Calculated properties

| formula | space group | system | method | remark | electron affinity [eV] |
|---|---|---|---|---|---|
| Ge2N2O (110) | Cmc21 | 9.8 Å thick film | vdW-DF-cx | - | 4.57 |
| Ge2Si3 (100) | C2/m | d_slab = 9.8 Å, hydrogen termination | RPBE | - | 3.36 |
| 4H-cadmium iodide | - | two-dimensional crystal, layer count 3 | DFT-LDA | - | 4.19 |
| Zn5S3Se2 (11-20) | R3m | 7.7 Å thick film | DFT (PBEsol) | - | 3.63 |
| Ga2InN3 (100) | Cmc21 | 5.0 Å thick film | DFT (PBE) | - | 4.82 |
| Si2GeSn (11-20) | P3m1 | d_slab = 4.0 Å, hydrogen termination | r2SCAN meta-GGA | - | 2.74 |
| lithium hexafluorozirconate (Li2ZrF6) | P-31m | (10-10)-oriented surface, 12.9 Å thick film | DFT (PBEsol) | - | 2.02 |
| BC8 carbon (001) | - | d_slab = 8.9 Å, hydrogen termination | PBE0@PBE | - | 0.47 |
| TiSiN2O (010) | Cc | 11.6 Å thick film | DFT (PBEsol) | - | 3.35 |
| Pb5S3SeTe | R3m | (11-20) surface, 6.4 Å film | HSEsol | - | 3.85 |
| disilicon dinitride oxide (Si2N2O) | - | thin (010)-oriented layer, roughly 8 Å in thickness, outermost N sites occupied by P | r2SCAN+D3(BJ) | - | 3.75 |
| Sn2SSe3 | Pc | two-dimensional crystal, layer count 2 | TPSS | doubtful | 5.15 |
| ZrTiO4 | P2/c | (001) surface, 10.2 Å film | PBE+U | - | 3.50 |
| PdCdO2 (110) | Pmna | 3.5 Å thick film | DFT-LDA | - | 5.31 |
| Al3In3SbP2As3 (10-10) | P31m | 12.4 Å thick film | HSE06@PBE | - | 3.70 |
| CdCaCl4 | C2/m | two-dimensional crystal, layer count 2 | PBE+D3 | - | 3.88 |